Calculated properties

Task: estimate the the learned potential PET-MAD (on structures that it relaxed and DFT didn't) result for Hf1 O3 Sr1 (space group #62) (ion: Cu, by: interstitial).
Answer: migration barrier for interstitial Cu, by a learned potential 0.96 eV and migration barrier for interstitial Cu in all three directions, by a learned potential 1.45 eV

Q: What does the learned potential PET-MAD (on structures that it relaxed and DFT didn't) give for monoclinic ScOF (space group #14) (ion: Cu, by: interstitial)?
A: The migration barrier for interstitial Cu, by a learned potential is 1.53 eV.